Calculated properties

With r2SCAN, we obtain for chalcopyrite BeSiAs₂ [I4̄2d] a powder d_eff of 23.1 pm/V, a maximum SHG coefficient d for parallel pump and harmonic polarizations of 31.5 pm/V and a Miller coefficient of 0.036 pm/V. Calculations on AlScZn₃O₆ [R3m] with r2SCAN yield a powder d_eff of 0.93 pm/V, a maximum SHG coefficient d for parallel pump and harmonic polarizations of 1.16 pm/V and a Miller coefficient of 0.042 pm/V. With r2SCAN, we obtain for SnGa₂MgN₄ [I4̄2m] a powder d_eff of 4.47 pm/V, a maximum SHG coefficient d for parallel pump and harmonic polarizations of 6.11 pm/V and a Miller coefficient of 0.042 pm/V. Calculations on Ge-fresnoite (barium titanium germanate) [P4bm] with r2SCAN yield a powder d_eff of 3.09 pm/V, a maximum SHG coefficient d for parallel pump and harmonic polarizations of 3.55 pm/V and a Miller coefficient of 0.260 pm/V. With r2SCAN, we obtain for MgZnSeS [P3m1] a powder d_eff of 4.93 pm/V, a maximum SHG coefficient d for parallel pump and harmonic polarizations of 7.37 pm/V and a Miller coefficient of 0.085 pm/V. With r2SCAN, we obtain for ordered Hf₀.₈₇₅Zr₀.₁₂₅O₂ [I4̄m2] a powder d_eff of 0.20 pm/V, a maximum SHG coefficient d for parallel pump and harmonic polarizations of 0.28 pm/V and a Miller coefficient of 0.004 pm/V. Calculations on InYSeS [P6̄m2] with r2SCAN yield a powder d_eff of 6.95 pm/V, a maximum SHG coefficient d for parallel pump and harmonic polarizations of 10.1 pm/V and a Miller coefficient of 0.019 pm/V. With r2SCAN, we obtain for ordered W₀.₅Mo₀.₅S₂ [P6̄m2] a powder d_eff of 6.94 pm/V, a maximum SHG coefficient d for parallel pump and harmonic polarizations of 10.1 pm/V and a Miller coefficient of 0.007 pm/V.